DFT results

Calculations on a (0001) slab of hcp Cs (13.2 Å slab) with CHGNet 0.3.0 (machine-learned potential) yield a surface energy γ of 0.01 J/m2.

Calculations on the (11-20) surface of MgCuZnO3 (P3m1) (6.4 Å film) with DFT-PBEsol yield a surface energy γ of 1.03 J/m2.

Calculations on a (11$\bar{2}$0) slab of AlAsGa$_{2}$P$_{2}$ (P3m1, no. 156) (7.8 Å slab) with DFT-PBEsol yield a surface energy γ of 0.83 J/m2.

With DFT-PBEsol, we obtain for a (0 0 1) slab of FeB-type SiTi (7.4 Å slab) a surface energy γ of 2.71 J/m2.

Calculations on a (11$\bar{2}$0) slab of 1H-AlCaSi (P$\bar{6}$m2, no. 187) (10.5 Å slab) with DFT-PBE (remark: doubtful: it includes the strain energy of another functional's geometry) yield a surface energy γ of 0.99 J/m2.

Calculations on a (1 1 1) slab of L12 Fe$_{3}$Ga (6.2 Å slab) with PET-OMat-S (machine-learned potential) yield a surface energy γ of 1.84 J/m2.

Measurements on Au (Fm-3m) find a mean surface energy of 1.4 J/m² (solid-vapor). With DFT-PBEsol, we obtain for a (1 1 1) slab of Au (Im$\bar{3}$m, no. 229) (13.1 Å slab) a surface energy γ of 1.23 J/m2.

Calculations on a (0 0 1) slab of orthorhombic CuS (Cmcm, no. 63) (21.9 Å slab) with PET-OMAD-S (machine-learned potential) yield a surface energy γ of 0.67 J/m2.

With DFT (LDA), we obtain for the (010) surface of PtNiSi2 (Pmc21) (5.7 Å film) a surface energy γ of 2.40 J/m2.

With DFT-PBEsol, we obtain for a (1 1 0) slab of ordered Ta$_{0.5}$Nb$_{0.5}$N (Cmc2$_{1}$, no. 36) (4.1 Å slab) a surface energy γ of 3.02 J/m2.

With PET-OMat-S (machine-learned potential), we obtain for the (110) surface of NbRuCoAl (P4mm) (4.3 Å film) a surface energy γ of 1.91 J/m2.

Calculations on a (11$\bar{2}$0) slab of ordered Ga$_{0.5}$Al$_{0.5}$P$_{0.5}$Sb$_{0.5}$ (R3m, no. 160) (8.3 Å slab) with DFT-r2SCAN yield a surface energy γ of 0.56 J/m2.

With DFT-r2SCAN, we obtain for a (0 1 0) slab of ordered PtGe$_{0.5}$Si$_{0.5}$ (P2$_{1}$/m, no. 11) (3.6 Å slab) (remark: doubtful: it includes the strain energy of another functional's geometry) a surface energy γ of 0.99 J/m2.

Calculations on a (1 0 0) slab of ordered Cd$_{0.5}$Zn$_{0.5}$O (Pmn2$_{1}$, no. 31) (6.8 Å slab) with SevenNet-l3i5 (machine-learned potential) yield a surface energy γ of 0.68 J/m2.

Calculations on a (11$\bar{2}$0) slab of BrCrLiP (P3m1, no. 156) (7.0 Å slab) with DFT-r2SCAN (remark: doubtful: it includes the strain energy of another functional's geometry) yield a surface energy γ of 0.67 J/m2.

In the lab, Ni (Fm-3m) shows a mean surface energy of 2.28 J/m². Calculations on the (110) surface of Ni (Fm-3m) (6.2 Å film) with DFT-PBE yield a surface energy γ of 2.25 J/m2.

Calculations on the (110) surface of LiPS3 (C2/m) (11.3 Å film) with MACE-MPA-0 (machine-learned potential) yield a surface energy γ of 0.04 J/m2.

With PBE+D3, we obtain for a (0 1 0) slab of O$_{2}$Sn (Pbca, no. 61) (4.8 Å slab) (remark: doubtful: it includes the strain energy of another functional's geometry) a surface energy γ of 1.24 J/m2.

In the lab, In (I4/mmm) shows a mean surface energy of 0.63 J/m² (generally measured just below the melting point). With DFT-PBE, we obtain for a (1 1 1) slab of bcc In (8.8 Å slab) a surface energy γ of 0.33 J/m2.

Calculations on a (0001) slab of CrSi2-type Ge$_{2}$Ta (13.6 Å slab) with CHGNet 0.3.0 (machine-learned potential) yield a surface energy γ of 0.75 J/m2.

Calculations on a (11$\bar{2}$0) slab of Cu$_{2}$Pt (P$\bar{3}$m1, no. 164) (5.4 Å slab) with DFT-PBEsol (remark: doubtful: it includes the strain energy of another functional's geometry) yield a surface energy γ of 2.09 J/m2.

Calculations on the (100) surface of Cd2ZnS2Se (I-4m2) (6.1 Å film) with DFT-PBEsol yield a surface energy γ of 0.44 J/m2.

With DFT-PBEsol, we obtain for a (1 1 0) slab of Co$_{2}$FeNi (P4/mmm, no. 123) (6.9 Å slab) a surface energy γ of 2.78 J/m2.

With DFT-PBEsol, we obtain for a (0001) slab of rh-In$_{2}$O$_{3}$ (9.7 Å slab) a surface energy γ of 1.20 J/m2.